First-principles data

At the r2SCAN with HSE06 band edges level, an interstitial H atom in delafossite CuGaO2 shows an unpaired-spin count for q = +1 of 0.00, an unpaired-spin count for q = 0 of 1 and an unpaired-spin count for q = -1 of 0.00.
At the r2SCAN+rVV10 with HSE06 band edges level, interstitial Te in Cd3TeS2 (Fdd2) shows an unpaired-spin count for q = +2 of 0.00, an unpaired-spin count for q = +1 of 1 and an unpaired-spin count for q = 0 of 0.00.
At the r2SCAN with HSE06 band edges level, the vanadium vacancy in Mg2VN3 (Cmc21, no. 36) (remark: further charges may be stable) shows an unpaired-spin count for q = +3 of 0.00, an unpaired-spin count for q = +1 of 0.00, an unpaired-spin count for q = 0 of 1 and an unpaired-spin count for q = -3 of 2.
At the r2SCAN with HSE06 band edges level, interstitial Fe in WO3 (P21/c) (remark: further charges may be stable) shows an unpaired-spin count for q = +4 of 4, an unpaired-spin count for q = +3 of 5, an unpaired-spin count for q = +2 of 4 and an unpaired-spin count for q = +1 of 3.
According to r2SCAN with HSE06 band edges, Sr at the Rb position in RbH2PO3 (P21/c, no. 14) (Wyck. 4e, frac. coords [0.05, 0.02, 0.23]) has an unpaired-spin count for q = +1 of 0.00, an unpaired-spin count for q = 0 of 1 and an unpaired-spin count for q = -1 of 0.00.
According to r2SCAN+rVV10 with HSE06 band edges, antisite Se on the Si sublattice in Ca2SiSe4 (Pnma, no. 62) (remark: further charges may be stable) has an unpaired-spin count for q = +2 of 0.00, an unpaired-spin count for q = 0 of 0.00, an unpaired-spin count for q = -1 of 1 and an unpaired-spin count for q = -2 of 0.00.
According to r2SCAN with HSE06 band edges, the Zn vacancy in Y2ZnS4 (Pnma, no. 62) has an unpaired-spin count for q = +4 of 0.00, an unpaired-spin count for q = +3 of 1, an unpaired-spin count for q = +2 of 0.00, an unpaired-spin count for q = -1 of 1 and an unpaired-spin count for q = -2 of 0.00.
According to r2SCAN+rVV10 with HSE06 band edges, N on S's site in ZrS3 (Cmcm) (site 8g at 0.2 0.91 0.25) has an unpaired-spin count for q = +1 of 0.00, an unpaired-spin count for q = 0 of 1 and an unpaired-spin count for q = -1 of 0.00.
At the r2SCAN with HSE06 band edges level, the Si vacancy in B20 RuSi (remark: further charges may be stable) shows an unpaired-spin count for q = -1 of 1 and an unpaired-spin count for q = -3 of 1.
At the r2SCAN with HSE06 band edges level, an interstitial B atom in β-Si3N4 (remark: further charges may be stable) shows an unpaired-spin count for q = +3 of 0.00, an unpaired-spin count for q = +2 of 1, an unpaired-spin count for q = +1 of 0.00, an unpaired-spin count for q = 0 of 1, an unpaired-spin count for q = -1 of 0.00 and an unpaired-spin count for q = -2 of 1.
At the r2SCAN+rVV10 with HSE06 band edges level, C at the As position in Sr4SbAsO (I4mm, no. 107) shows an unpaired-spin count for q = +2 of 3, an unpaired-spin count for q = +1 of 2, an unpaired-spin count for q = 0 of 1 and an unpaired-spin count for q = -1 of 0.00.
According to r2SCAN+rVV10 with HSE06 band edges, Si on P's site in K3AlP2 (P-1) (site 2i at 0.5 0.83 0.32) (remark: further charges may be stable) has an unpaired-spin count for q = 0 of 1 and an unpaired-spin count for q = -1 of 0.00.
At the r2SCAN with HSE06 band edges level, Zr on Si's site in CaZrSi2O7 (C2) shows an unpaired-spin count for q = +3 of 1, an unpaired-spin count for q = +2 of 0.00, an unpaired-spin count for q = +1 of 1, an unpaired-spin count for q = 0 of 0.00, an unpaired-spin count for q = -1 of 1 and an unpaired-spin count for q = -2 of 0.00.
At the r2SCAN with HSE06 band edges level, As vacancy in BeSnAsP (I212121) shows an unpaired-spin count for q = +1 of 0.00, an unpaired-spin count for q = 0 of 1 and an unpaired-spin count for q = -1 of 0.00.
According to r2SCAN+rVV10 with HSE06 band edges, C at the Bi position in Sr4BiI5 (C2/m, no. 12) (remark: further charges may be stable) has an unpaired-spin count for q = 0 of 1 and an unpaired-spin count for q = -1 of 0.00.
At the r2SCAN+rVV10 with HSE06 band edges level, interstitial H in LiNbCl6 (R-3) (remark: further charges may be stable; The perfect crystal gains by a distortion that a defect or a carrier set off in another calculation, so it is probably unstable at 0 K, and these numbers are for the undistorted form) shows an unpaired-spin count for q = +1 of 0.00 and an unpaired-spin count for q = 0 of 1.